Task: estimate the vdW-DF-cx result for FeCoPt2 in P4/mmm.
Answer: mean density of states in a window of roughly ±0.4 eV centred on EF 0.911 states/eV per atom, spin polarization near EF -37.25 % and highest spin magnetic moment among all atomic sites 2.952 Bohr magnetons

Task: estimate the HISS result for Sr3CaPt4Ga2 in C2.
Answer: mean density of states in a window of roughly ±0.4 eV centred on EF 0.334 states/eV per atom and energy of mixing ΔE_mix (reference states: Ca2Pt2Ga and Sr2Pt2Ga, both in space group Immm) 6.266 meV per atom

Task: estimate the AM05 result for La3Y3Zn3Al2Ga in Imm2.
Answer: mean density of states in a window of roughly ±0.4 eV centred on EF 0.785 states/eV per atom

Task: estimate the r2SCAN meta-GGA result for CaNiIn2 in Cmcm.
Answer: mean density of states in a window of roughly ±0.4 eV centred on EF 0.450 states/eV per atom